Simulation summary

| Compound | Symmetry | Theory | Result |
|---|---|---|---|
| Rh₄CoLa₂P₃ | P4̄m2 | r2SCAN | magnetisation 0.17 T; spin polarisation at Fermi level -19 % |
| PuBi₂K₃Se₆ | C2/m | r²SCAN+rVV10 | distance to the next valence band of its spin 0.15 eV; distance to the valence top of the other spin 0.92 eV |
| AuIr₂Ca₆ | Immm | r2SCAN | mean Bader basin volume (Ca) 17.7 Å³; mean Bader basin volume (Ir) 43.7 Å³; mean Bader basin volume (Au) 50.0 Å³ |
| V₃Bi₂S₆ | P6₃/mcm | r2SCAN | states at Fermi level with spin-orbit coupling 0.09 per eV per atom |
| NaKS₂O₇ | P1̄ | r2SCAN | gap slope with pressure 123 meV/GPa; theoretical gap slope with log volume -3.19 eV; theoretical least direct gap slope with log volume -3.45 eV; hydrostatic bulk modulus 25.9 GPa |
| ErSCl | Pmmn | r²SCAN+rVV10 | shear modulus 20.0 GPa; Young's modulus 49.7 GPa; Poisson ratio 0.24; density 5.05 g/cm³; hydrostatic bulk modulus 24.5 GPa; universal anisotropy index 3.3 |
| PbZnS₂O₈ | R3̄ | r2SCAN | mean Bader basin volume (Pb) 20.6 Å³; mean Bader basin volume (Zn) 8.7 Å³; mean Bader basin volume (S) 3.4 Å³; mean Bader basin volume (O) 13.4 Å³ |
| MnAgS₂ | P1̄ | r²SCAN shifted to the HSE06 gap | theoretical onset above band gap 0.83 eV; onset of direct absorption at 10 per μm 1.66 eV; direct absorption at 589 nm 36 per μm; efficiency of an ideal solar cell 0.5 μm thick by direct absorption 10.0 % |